Computed values

Crystal; Space group; Theory; Result
Fe3Pd4Ni; I4/mmm; EAM (force field); volume 13.3 Å³ per atom
HfTaTe2Se2; Cm; r2SCAN+rVV10; volume 26.1 Å³ per atom
tetragonal barium strontium indium arsenide BaSr3In4As4; I4mm; HSE06 hybrid DFT; calculated band gap 0.00 eV
trigonal Ni2Au intermetallic; P-3m1; WC; magnetic moment 0.40 μB per atom